Calculated properties

At the r²SCAN on HSE06 geometries level, a H–F defect pair (H_i–F_i) in hexagonal GaN (charge +1, spin 1/2, about C1 symmetry) (remark: a lower, rearranged state exists) shows a net spin on all the F atoms of 0.09 electrons, a net spin on all the Ga atoms of -0.01 electrons, a net spin on all the H atoms of 0.04 electrons and a net spin on all the N atoms of 0.87 electrons. At the ωB97M-V/SMD//B3LYP-D4 with no outer waters level, [Bi(NH3)5(H2O)2]³⁺(aq) (distorted pentagonal bipyramidal, singlet) shows a HOMO energy of -10.170 eV, a LUMO energy (may be a diffuse state) of 0.432 eV, a continuum solvation energy of -1734.4 kJ/mol and a dipole moment (about the center of mass) of 8.57 D. At the r²SCAN+rVV10 level, tricarbonyl(trimethylenemethane)ruthenium adsorbed on a full inhibitor layer of 1-hexyne (bound by BuCCH → C6H9* + ½ H2; 6.3 per nm²), less one molecule per cell, on clean Ru(0001) surface (1.57 nm² cell) shows a shortest distance from the molecule's C to an inhibitor's H of 2.73 Å, a height of the precursor's Ru above the undisturbed layer's top heavy atom of 3.1 Å and a net Bader charge of the adsorbed molecule of 0.00 e. According to optB88-vdW//r²SCAN+rVV10, the reaction OH* + APTES → C9H22NO3Si* + H2O (APTES = (3-aminopropyl)triethoxysilane) on amorphous SiO2 with 4.1 OH per nm² (1.45 nm² cell) (remark: r2SCAN+rVV10 missed its lab check on barriers; a lower path may exist; one patch of a glass that a learned potential made; the slab has a lower form) has an activation barrier (from the adsorbed state) of 1.60 eV and a transition-state energy (relative to the separated reactants) of -0.43 eV. At the r2SCAN level, an H atom (of a hydroxyl; nearest O at 0.991 and 1.77 Å; its O has In at 2.17 Å (which has 5 O), In at 2.19 Å (6 O)) at interstitial H (charge +1; as a hydroxyl; nearest metals In at 2.4 Å, In at 2.7 Å, In at 2.8 Å, In at 2.9 Å and In at 3.3 Å) in a-In-Zn-O (cation ratio In:Zn = 2:1) (remark: such values missed their lab check, which had only other elements; a learned potential made the glass) shows a quadrupole coupling C_Q of ²H of 0.220 MHz and a field-gradient asymmetry η of 0.10. At the r2SCAN level, interstitial O in amorphous In-Ga-Zn oxide (In:Ga:Zn = 1:3:2) (charge -2, as an oxide ion, with O bonded to Ga at 1.96 Å, Zn at 2.03 Å, Zn at 2.08 Å, In at 2.17 Å) (remark: a learned potential made the glass) shows a highest harmonic wavenumber of the defect's atoms, with the host held of 546 cm-1 and a Bader charge of that O of -1.32 e. According to PBEsol, the asymmetric 38.8° grain boundary (-8 -11 10)/(16 -5 -2) (Σ95) in fcc Rh (remark: not checked against measurements; a lower structure may exist) has a grain boundary energy of 1.82 J/m². According to HSE06 + Boltzmann transport with a constant mean free path, AlPtY (Pnma, #62) (r2SCAN structure, axes b < a < c) (remark: the same calculation in r2SCAN missed its lab check; the mean Hall coefficient's sign depends on the scattering that is assumed) has an ordinary weak-field Hall coefficient at 295 K (negative if electron-like) (field along a) of -1.90 ×10⁻¹⁰ m³/C, an ordinary weak-field Hall coefficient at 295 K (negative if electron-like) (field along b) of -3.92 ×10⁻¹⁰ m³/C, an ordinary weak-field Hall coefficient at 295 K (negative if electron-like) (field along c) of 3.14 ×10⁻¹⁰ m³/C and an ordinary weak-field Hall coefficient at 295 K (negative if electron-like) (averaged over directions) of -0.892 ×10⁻¹⁰ m³/C. According to r2SCAN, a vacancy–vacancy defect pair (V_O–V_O) in ZrSiO4 (I4_1/amd, #141) (in its lowest form at each charge) (remark: not checked against measurements) has a relaxation volume (charge +1, Fermi level at the valence band top) of -2.7 Å³ and a relaxation volume (charge +1, Fermi level at the conduction band bottom) of 1.8 Å³. According to HSE06-D3//r²SCAN+rVV10, SiCl4 on clean monoclinic WO3(001) (coverage 0.92 per nm², intact) (remark: not checked against measurements) has an adsorption energy (negative if bound) of -0.67 eV. According to r²SCAN ΔSCF, an O atom (neighbours Zn at 1.88 Å (which has 4 O), Zn at 2.14 Å (4 O), In at 2.16 Å (6 O), In at 2.23 Å (5 O); 2.4 Å from the defect) at interstitial H (charge -1; as H on metal; nearest metals Zn at 1.8 Å, In at 1.9 Å, In at 2.8 Å, Zn at 3.1 Å and Ga at 3.3 Å) in amorphous In-Ga-Zn oxide (In:Ga:Zn = 3:1:2) (remark: not checked against measurements; a learned potential made the glass; usually not the lowest form at this charge; without the cell's charged background, about 0.2 eV higher per unit of positive charge) has a core-level O 1s binding-energy shift (relative to its element's mean in the defect-free film) of -0.24 eV. At the LDA level, Zn-doped, O-deficient tetragonal ZrO2 (P42/nmc) with Zn on 9.38% of cation sites and compensating vacancies on 4.69% of O sites (stress-free, one quasi-random Zr29Zn3O61 cell) (remark: not checked against measurements; the tetragonal cell is distorted, and is tetragonal only on average) shows a shortest edge of the pseudocubic cell of 5.045 Å, a middle edge of the pseudocubic cell of 5.061 Å and a longest edge of the pseudocubic cell of 5.079 Å. According to rev-vdW-DF2//r²SCAN+rVV10, initially bare Cu(100), after adsorbing 1.0 I per nm² (1.01 nm² cell) (remark: r2SCAN+rVV10 missed its lab check on level shifts) has a work function of 4.68 eV and a change in work function from the unmodified surface of -0.08 eV. At the a collision-limit estimate on CCSD(T)//PBE0-D3(BJ) level, the gas-phase reaction Ru(C2Me2)(CO)4 → Ru(CO)4 + butyne (C2Me2: 2-butyne, butyne: 2-butyne) (remark: not checked against measurements) shows a log10 of an upper bound on the high-pressure rate constant in s⁻¹ (200 °C) of 6.8, a log10 of an upper bound on the high-pressure rate constant in s⁻¹ (300 °C) of 8.9 and a log10 of an upper bound on the high-pressure rate constant in s⁻¹ (400 °C) of 10.4. At the LC-ωPBE-D3(BJ)/SMD//B3LYP-D4 with no outer waters level, the reaction of [Y(HO2)2(H2O)5]⁺ with HO2⁻ in water yielding dissolved [Y(HO2)3(H2O)3] plus 2 H2O (ligand, in any protonation state: peroxide) (remark: the same calculation in ωB97M-V/SMD missed its lab check; the method's mean absolute error on like measurements is 8.8 log units) shows a log10 of the binding constant at 25 °C of 12.7. According to r2SCAN, an O atom (bonded to 3 Ga at 1.85 to 1.92 Å) in a-Ga-Zn-O (cation ratio Ga:Zn = 5:1) (defect-free, quenched sample 1) (remark: such values missed their lab check; a learned potential made the glass) has a quadrupole coupling C_Q of ¹⁷O of 6.08 MHz and a field-gradient asymmetry η of 0.21.